Simulation summary

When PtSnTe<sub>3</sub>S (P3m1) is calculated with SCAN+rVV10, the density of states within about 0.2 eV of the Fermi energy is 0.428 states/eV per atom.
When ZrTa<sub>3</sub>Nb<sub>4</sub> (P4/mmm) is calculated with PET-OMat-S (machine-learned potential), the wavenumber of the lowest-lying optical phonon at the Brillouin zone centre (negative if imaginary) is 79.15 cm^-1.
When LiPbBr<sub>3</sub> (P2<sub>1</sub>/m) is calculated with HSE, the volume is 34.0 Å³ per atom.
We ran GGA-PBEsol on Zn<sub>2</sub>HfO<sub>4</sub> (C2/m) and found that its K<sub>0</sub> is 114 GPa.
We ran r²SCAN on Rb<sub>2</sub>PdF<sub>3</sub>Cl (Amm2) (remark: without LO-TO splitting) and found that its highest Γ-point phonon frequency is 507 cm^-1.
When Sr3CaAu4As4 (C2/m) is calculated with SevenNet-l3i5 (machine-learned potential) (remark: doubtful: the cell and its end members may not have kept one structure), the formation energy referenced to the P63/mmc phases of SrAuAs and CaAuAs is 1.667 meV atom⁻¹.
When GaAl<sub>2</sub>Sb<sub>3</sub> (P3m1) (2 GPa) is calculated with PET-OMAD-S (machine-learned potential), the volume is 27.9 Å³ per atom.
We ran r²SCAN on Nb<sub>2</sub>B (R-3m) and found that its calculated energy gap is 0.00 eV.
We ran PBEsol+SOC on Sr<sub>2</sub>FeO<sub>2</sub>F<sub>2</sub> (I4/mmm) and found that its magnetic moment per atom is 0.46 Bohr magnetons per atom.
We ran HSE on Ti3Fe2Ga3 (P-62m) and found that its formation energy from the elements is -0.13 eV per atom.
When ZrMnAu4 (C2/m) is calculated with HSE, the magnetic moment per atom is 0.77 Bohr magnetons per atom.
When ordered Si<sub>0.5</sub>Ge<sub>0.5</sub> (P-6m2) (3 GPa) is calculated with r²SCAN, the lattice parameter along the a axis is 3.862 angstrom, the unit-cell parameter c is 6.384 angstrom, the crystal density is 4.055 g/cm3, the ⟨d<sub>NN</sub>⟩ is 2.355 angstrom, the smallest first-neighbour distance of silicon is 2.341 angstrom and the maximum first-shell bond length around silicon is 2.370 angstrom.
We ran r²SCAN+rVV10 on ordered TiS$_{0.5}$Se$_{0.5}$Te (P3m1, no. 156) (under biaxial strain of -2.4% in the (0001) plane) and found that its out-of-plane strain normal to (0001) is 1.284 %.
When Sc<sub>2</sub>Te (I4/mmm) ((001)-plane biaxial strain: -3%) is calculated with GGA-PBEsol, the density of states within about 0.2 eV of the Fermi energy is 0.810 states/eV per atom, the energy relative to the unstrained structure is 18.20 meV atom⁻¹ and the average in-plane stress (tensile positive) is -4.789 GPa.
We ran HSE on Hf<sub>4</sub>InGaN<sub>2</sub> (P-6m2) and found that its calculated energy gap is 0.00 eV.
We ran HSE on clausthalite (lead(II) selenide) (-1.2% [111] uniaxial strain) and found that its wavenumber of the lowest-lying optical phonon at the Brillouin zone centre (negative if imaginary) is 26.84 cm^-1.